## K₂Ba₂Pt (space group P3̄m1)
DFT (r2SCAN) results
ΔEf: -0.4 eV per atom

## BaPbLaF₇ (space group Imm2)
DFT (r2SCAN) results
ΔEf: -3.8 eV per atom

## Cu₄Mg₃Ta₂O₁₀ (space group C2/m)
DFT (r2SCAN) results
ΔEf: -2.2 eV per atom

## NaBaPtH3 (space group P63/mmc)
DFT (r2SCAN) results
ΔEf: -0.6 eV per atom

## KScTe2 (space group P3m1)
r2SCAN+rVV10 results
ΔEf: -1.4 eV per atom

## Ti₄C₂H₃ (space group P3m1)
DFT (r2SCAN) results
ΔEf: -0.8 eV per atom

## ThRuBi (space group F4̄3m)
DFT (r2SCAN) results
ΔEf: -0.5 eV per atom

## PbLaSbTe4 (space group P2/m)
DFT (r2SCAN) results
ΔEf: -0.8 eV per atom

## Rb₂Cu₂TiS₄ (space group P4₂/mcm)
DFT (r2SCAN) results
ΔEf: -1.2 eV per atom

## Fe₃Al₂Ge₃ (space group P1̄)
DFT (r2SCAN) results
ΔEf: 0.0 eV per atom

## Ba₂As (space group P3̄m1)
DFT (r2SCAN) results
ΔEf: -1.1 eV per atom

## TlReO4 (space group I41/a)
r2SCAN+rVV10 results
ΔEf: -1.7 eV per atom